{"compound": "orthorhombic BaAuZn2", "space_group": "No. 63", "method": "r²SCAN", "hyperbolic bandwidth [eV]": 0.00, "mean imaginary dielectric constant ε₂ due to interband transitions at wavelengths of 800 to 2500 nm": 37}
{"compound": "CuAuO2", "space_group": "C2/m", "method": "r²SCAN", "hyperbolic bandwidth [eV]": 0.57, "mean imaginary dielectric constant ε₂ due to interband transitions at wavelengths of 800 to 2500 nm": 16}
{"compound": "tetragonal Zr8Pd3Ag", "space_group": "No. 123", "method": "r²SCAN", "hyperbolic bandwidth [eV]": 0.00, "mean imaginary dielectric constant ε₂ due to interband transitions at wavelengths of 800 to 2500 nm": 38}
{"compound": "monoclinic Mg4Cu2Ga5", "space_group": "No. 10", "method": "r²SCAN", "hyperbolic bandwidth [eV]": 0.00, "mean imaginary dielectric constant ε₂ due to interband transitions at wavelengths of 800 to 2500 nm": 66}
{"compound": "MgPt5Ag2", "space_group": "I4/mmm", "method": "r²SCAN", "hyperbolic bandwidth [eV]": 0.00, "mean imaginary dielectric constant ε₂ due to interband transitions at wavelengths of 800 to 2500 nm": 57}
{"compound": "orthorhombic VMo", "space_group": "No. 65", "method": "r²SCAN", "hyperbolic bandwidth [eV]": 0.00, "mean imaginary dielectric constant ε₂ due to interband transitions at wavelengths of 800 to 2500 nm": 39}
{"compound": "tetragonal LaPd2Al2", "space_group": "No. 139", "method": "r²SCAN", "hyperbolic bandwidth [eV]": 0.00, "mean imaginary dielectric constant ε₂ due to interband transitions at wavelengths of 800 to 2500 nm": 37}
{"compound": "Mg5Rh4Pd", "space_group": "P4/mmm", "method": "r²SCAN", "hyperbolic bandwidth [eV]": 0.00, "mean imaginary dielectric constant ε₂ due to interband transitions at wavelengths of 800 to 2500 nm": 25}
{"compound": "tetragonal Sc3TiIr4", "space_group": "No. 123", "method": "r²SCAN", "hyperbolic bandwidth [eV]": 0.00, "mean imaginary dielectric constant ε₂ due to interband transitions at wavelengths of 800 to 2500 nm": 34}
{"compound": "tetragonal Ni9PtGe2", "space_group": "No. 123", "method": "r²SCAN", "hyperbolic bandwidth [eV]": 0.00, "mean imaginary dielectric constant ε₂ due to interband transitions at wavelengths of 800 to 2500 nm": 65}
{"compound": "hexagonal ZrCuZn", "space_group": "No. 189", "method": "r²SCAN", "hyperbolic bandwidth [eV]": 0.00, "mean imaginary dielectric constant ε₂ due to interband transitions at wavelengths of 800 to 2500 nm": 30}
{"compound": "trigonal Ca2Ag4In3", "space_group": "No. 164", "method": "r²SCAN", "hyperbolic bandwidth [eV]": 0.00, "mean imaginary dielectric constant ε₂ due to interband transitions at wavelengths of 800 to 2500 nm": 46}